Computed values

| Compound | System | Method | Remark | Result |
|---|---|---|---|---|
| interstitial H near the interface of amorphous Al2O3 on amorphous In3GaZn2O8 | 0.5 Å into the amorphous In3GaZn2O8 from interface 1, bonded to 1 O at charge +1, bonded to 1 Ga + 1 Zn at charge -1 | DFT-HSE06 | one site in one model | total spin magnetic moment (q = +1) 0.00 μB; nearest-neighbor distance of the H atom, to O, charge state +1 0.988 angstrom; intrinsic atomic orbital (IAO) partial charge of H in charge state +1 0.37 e |
| one N atom on pristine 2D SiO2 (freestanding hexagonal bilayer) | at its deepest site | RPBE-D3(0) on r2SCAN+rVV10 geometries | a lower state that displaces an atom of the sheet isn't counted | net spin moment 3 μB |